Simulation summary

SmPdSb2 (space group P4/nmm) / DFT-r2SCAN / ε2 at 0.5 eV excluding the intraband (Drude) term 97 / ε2 at 0.75 eV excluding the intraband (Drude) term 47 / ε2 at 1 eV excluding the intraband (Drude) term 35 / ε2 at 1.25 eV excluding the intraband (Drude) term 25 / ε2 at 1.5 eV excluding the intraband (Drude) term 15 / ε2 at 2 eV excluding the intraband (Drude) term 9.4
ZnMgGe (space group #62) / DFT-r2SCAN / ε2 at 0.5 eV excluding the intraband (Drude) term 9.9 / ε2 at 0.75 eV excluding the intraband (Drude) term 6.1 / ε2 at 1 eV excluding the intraband (Drude) term 5.9 / ε2 at 1.25 eV excluding the intraband (Drude) term 7.1 / ε2 at 1.5 eV excluding the intraband (Drude) term 12 / ε2 at 2 eV excluding the intraband (Drude) term 31
WMo2NiB3 (space group Cmcm) / DFT-r2SCAN / ε2 at 0.5 eV excluding the intraband (Drude) term 61 / ε2 at 0.75 eV excluding the intraband (Drude) term 61 / ε2 at 1 eV excluding the intraband (Drude) term 46 / ε2 at 1.25 eV excluding the intraband (Drude) term 35 / ε2 at 1.5 eV excluding the intraband (Drude) term 30 / ε2 at 2 eV excluding the intraband (Drude) term 28
BaCa2YPt (space group P4/mmm) / DFT-r2SCAN / ε2 at 3 eV excluding the intraband (Drude) term 6.4 / ε2 at 5 eV excluding the intraband (Drude) term 3.2
YRh4Al3 (space group R-3m) / DFT-r2SCAN / ε2 at 3 eV excluding the intraband (Drude) term 11 / ε2 at 5 eV excluding the intraband (Drude) term 7.7
La2W2C3 (space group C2/m) / DFT-r2SCAN / ε2 at 0.5 eV excluding the intraband (Drude) term 45 / ε2 at 0.75 eV excluding the intraband (Drude) term 37 / ε2 at 1 eV excluding the intraband (Drude) term 29 / ε2 at 1.25 eV excluding the intraband (Drude) term 28 / ε2 at 1.5 eV excluding the intraband (Drude) term 22 / ε2 at 2 eV excluding the intraband (Drude) term 13
Mn4MoNb5 (space group #123) / DFT-r2SCAN / ε2 at 3 eV excluding the intraband (Drude) term 26 / ε2 at 5 eV excluding the intraband (Drude) term 17
In2CuPt9 (space group #123) / DFT-r2SCAN / ε2 at 3 eV excluding the intraband (Drude) term 14 / ε2 at 5 eV excluding the intraband (Drude) term 5.8
Ti6BTe2 (space group #189) / DFT-r2SCAN / ε2 at 3 eV excluding the intraband (Drude) term 15 / ε2 at 5 eV excluding the intraband (Drude) term 11
AuAgHf2 (space group #51) / DFT-r2SCAN / ε2 at 3 eV excluding the intraband (Drude) term 21 / ε2 at 5 eV excluding the intraband (Drude) term 6.4
Sn4AlPd15 (space group #123) / DFT-r2SCAN / ε2 at 3 eV excluding the intraband (Drude) term 12 / ε2 at 5 eV excluding the intraband (Drude) term 5.2
AlGaCuV (space group #47) / DFT-r2SCAN / ε2 at 3 eV excluding the intraband (Drude) term 13 / ε2 at 5 eV excluding the intraband (Drude) term 15
NiMoB2 (space group #11) / DFT-r2SCAN / ε2 at 3 eV excluding the intraband (Drude) term 21 / ε2 at 5 eV excluding the intraband (Drude) term 11
AuPt5Mg2 (space group #55) / DFT-r2SCAN / ε2 at 3 eV excluding the intraband (Drude) term 11 / ε2 at 5 eV excluding the intraband (Drude) term 5.7
AlCu2Mg (space group #225) / DFT-r2SCAN / ε2 at 3 eV excluding the intraband (Drude) term 10 / ε2 at 5 eV excluding the intraband (Drude) term 4.7
In3Pd4CaBa2 (space group #115) / DFT-r2SCAN / ε2 at 0.5 eV excluding the intraband (Drude) term 65 / ε2 at 0.75 eV excluding the intraband (Drude) term 34 / ε2 at 1 eV excluding the intraband (Drude) term 28 / ε2 at 1.25 eV excluding the intraband (Drude) term 26 / ε2 at 1.5 eV excluding the intraband (Drude) term 18 / ε2 at 2 eV excluding the intraband (Drude) term 10